HSE run on MnEuSbF in P4/nmm, No. 129 finished: high-frequency dielectric constant = 7.56, optical refractive index = 2.75, birefringence magnitude = 0.554, normal-incidence reflectance below the band gap = 0.218, electronic polarisability = 14.0 Å³ per formula unit
HSE run on Cr5AlSe8 in F-43m, No. 216 finished: high-frequency dielectric constant = 12.0, optical refractive index = 3.47, birefringence magnitude = 0.000, normal-incidence reflectance below the band gap = 0.305, electronic polarisability = 55.9 Å³ per formula unit
r²SCAN run on stenonite (Sr2AlCO3F5) finished: high-frequency dielectric constant = 2.30, ionic permittivity = 4.58, optical refractive index = 1.52, birefringence magnitude = 0.083, normal-incidence reflectance below the band gap = 0.042, electronic polarisability = 11.1 Å³ per formula unit; vs experiment: refractive index 1.527 (stenonite, monoclinic, at 589 nm, single value)
HSE run on BaGe6N8 in Imm2 finished: high-frequency dielectric constant = 4.87, optical refractive index = 2.21, birefringence magnitude = 0.055, normal-incidence reflectance below the band gap = 0.142, electronic polarisability = 27.9 Å³ per formula unit
r2SCAN+U and HSE06 run on SnMn2ZnO6 in R3, No. 146 finished: high-frequency dielectric constant = 6.49, ionic permittivity = 10.0, optical refractive index = 2.55, birefringence magnitude = 0.092, normal-incidence reflectance below the band gap = 0.190, electronic polarisability = 16.8 Å³ per formula unit
HSE run on LaSbO4 in P21/c, No. 14 finished: high-frequency dielectric constant = 3.57, optical refractive index = 1.89, birefringence magnitude = 0.062, normal-incidence reflectance below the band gap = 0.095, electronic polarisability = 9.79 Å³ per formula unit
HSE run on ScMgYSe4 in Imma, No. 74 finished: high-frequency dielectric constant = 5.80, optical refractive index = 2.41, birefringence magnitude = 0.045, normal-incidence reflectance below the band gap = 0.171, electronic polarisability = 26.9 Å³ per formula unit
HSE run on KSn(SO4)F in P-1 finished: high-frequency dielectric constant = 2.66, optical refractive index = 1.63, birefringence magnitude = 0.093, normal-incidence reflectance below the band gap = 0.057, electronic polarisability = 11.3 Å³ per formula unit